VN/o-HfO2/VN stack in short circuit ((001)-oriented Pca2_1 film, N-terminated (111) electrodes), film thickness 8 cation planes, misfit strain taken up by rock-salt VN, sharp interfaces, no domain walls, P measured from cubic fluorite by spin-polarized r2SCAN+rVV10 on geometries relaxed without spin (remark: the same calculation in HSE06 missed its lab check; an electrode reconstructed) → hole barrier (interface that the polarization points toward) 0.56 eV
ferroelectric Pca2_1 Hf0.5Zr0.5O2(001) film sandwiched between Ni(110) electrodes under short-circuit conditions, thickness = 8 cation planes, ordered alloy configuration, misfit strain applied to the fcc Ni electrodes, abrupt interfaces and a single domain assumed, polarization w.r.t. nonpolar cubic fluorite by r2SCAN+rVV10 (remark: the same calculation in HSE06 missed its lab check) → hole barrier (interface that the polarization points toward) 1.94 eV